geikielite (magnesium metatitanate) (space group R-3), pressurized to 10 GPa | HSE03 | computed band gap 5.05 eV; vs experimental value: MgTiO3 (geikielite, R-3) at ambient pressure: band gap 3.7 eV
Mo4Te7S (space group Cm) | rev-vdW-DF2 | shortest distance from S to its first shell of neighbours 2.423 Å | longest distance from S to its first shell of neighbours 2.451 Å
TiSi2O6 (space group C222), pressurized to 3 GPa | HSE06 hybrid DFT | computed band gap 6.13 eV
Cd2SSe (space group P4/mmm), -0.8% axial strain in the [001] direction | GGA-PBEsol | lowest optical phonon at the zone centre (negative if imaginary) 34.98 cm⁻¹